{"compound": "H6O2ICl", "space_group": "R3m", "method": "TM", "remark": "doubtful: it includes the strain energy of another functional's geometry", "mixing enthalpy with respect to R3m H3OI and R3m H3OCl [meV per atom]": 6.254}